DFT results

With DFT-PBEsol, we obtain for Y7Ir2Te2 [Imm2] (+1.5% equibiaxial strain in (010), other strain components zero) a calculated E_g of 0.00 eV.

Calculations on Sc2GeO4 [Fd-3m] with DFT-HSE06 yield a calculated E_g of 3.30 eV.

Calculations on ilmenite-type ZnGeO3 [R-3] (+2.25% shear strain between [0001] and [1-100]) with DFT-HSE06 yield a calculated E_g of 4.41 eV.

In the lab, unstrained Co (A1, Fm-3m) shows a band gap of 0 eV (metallic, no gap). Calculations on fcc Co ([001] axis strained by -3%, remaining dimensions unchanged) with HISS yield a calculated E_g of 0.00 eV.